{"formula": "TaNbAl6", "sg": "P4/mmm, tetragonal", "case": "constrained to the TaNbW6 lattice", "xc": "WC+SOC", "DOS within ~0.2 eV of E_F [states/eV per atom]": 1.003}